1. Rh2Te3O9 [Pnma]: HSE06 calculated minimum vertical gap between the valence and conduction bands 2.86 eV
2. Ba4Sc2Zr2O11 (barium scandium zirconium oxide) [P4/mmm]: HSE06 calculated bandgap energy 3.2 eV
3. Cd7S6Cl2 [P-4m2]: r2SCAN+rVV10 volume 25 Å³ per atom
4. LaSc4O6 [Cmcm], (001) surface: r2SCAN surface energy 1.3 J/m^2